With PBEsol, we obtain for Ge-site Si in TiGeN2O [Cc] (1 of 6 replaced) a substitution energy of -2.69 eV.